compound  space group  system  functional  volume [Å3/atom]
CdSb2  I4_122  -0.75% (110) biaxial strain  DFT (PBEsol)  30.3